Computed values

GGA-PBEsol gives a neutral vacancy on the Hg sublattice in CdHgTe<sub>2</sub> (space group R3m, no. 160) (28-atom cell, from the pure elements) a defect formation energy of 1.79 eV.
LDA gives a neutral O interstitial in trigonal Cs<sub>3</sub>Sb<sub>2</sub>Cl<sub>9</sub> (space group P321, no. 150) (28-atom cell, from the pure elements) (remark: doubtful: it includes the strain energy of another functional's geometry) a defect formation energy of 0.10 eV.
MACE-MPA-0+D3(BJ) (machine-learned potential) predicts that a neutral vacancy on the Mo sublattice (next to 6 Se) in MoSeS (space group P-3m1, no. 164) (36-atom cell, from the pure elements) has a defect formation energy of 3.78 eV.
r²SCAN gives a neutral vacancy on the O sublattice (site 1 of 8) in NaV<sub>3</sub>O<sub>8</sub> (space group P2<sub>1</sub>/m, no. 11) (48-atom cell, from the pure elements) (remark: doubtful: it includes the strain energy of another functional's geometry) a defect formation energy of 3.97 eV.
MACE-MPA-0 (machine-learned potential) predicts that a neutral Ni self-interstitial in Pt<sub>3</sub>NiSi<sub>4</sub> (space group Pm, no. 6) (32-atom cell, from the pure elements) has a defect formation energy of 0.42 eV.
GGA-PBE gives a neutral vacancy on the O sublattice (next to 1 Ir and 2 Mo) in IrMoO<sub>5</sub> (space group Amm2, no. 38) (28-atom cell, from the pure elements) (remark: doubtful: it includes the strain energy of another functional's geometry) a defect formation energy of 3.18 eV.
LDA predicts that a neutral Pt-on-Ni antisite (site 4 of 5) in IrPt<sub>2</sub>Ni<sub>5</sub>Si<sub>8</sub> (space group Pm, no. 6) (32-atom cell, from the pure elements) (remark: doubtful: it includes the strain energy of another functional's geometry) has a defect formation energy of -0.26 eV.
PET-MAD-S 1.6 (machine-learned potential) predicts that a neutral Se-on-Si antisite in Sr<sub>5</sub>Si<sub>2</sub>Se (space group P4/mmm, no. 123) (32-atom cell, from the pure elements) has a defect formation energy of -4.12 eV.
r²SCAN gives a neutral vacancy on the O sublattice (next to 2 Cd, 1 Mg and 1 Zn) in MgCdZnO<sub>3</sub> (space group Cm, no. 8) (36-atom cell, from the pure elements) a defect formation energy of 3.33 eV.
PET-MAD-S 1.6 (machine-learned potential) predicts that a neutral vacancy on the N sublattice (next to 4 Hf and 2 Ti) in HfTiN<sub>2</sub> (space group P4/mmm, no. 123) (32-atom cell, from the pure elements) has a defect formation energy of 3.15 eV.
MACE-MPA-0 (machine-learned potential) predicts that a neutral vacancy on the S sublattice (site 5 of 6) in Sn<sub>2</sub>S<sub>3</sub>Se (space group P3m1, no. 156) (36-atom cell, from the pure elements) (remark: doubtful: it includes the strain energy of another functional's geometry) has a defect formation energy of 1.13 eV.
PET-MAD-S 1.6 (machine-learned potential) predicts that a neutral vacancy on the Ir sublattice in IrCu (space group P-6m2, no. 187) (36-atom cell, Ir-rich) has a defect formation energy of 1.66 eV.